formula & space group & method & remark & energy measured from that of the P4/mmm ordering with an unlike-pair fraction of 0% [meV/atom] \\
\hline
MnFe6Co & I4/mmm & r2SCAN+rVV10 & doubtful & 21.01 \\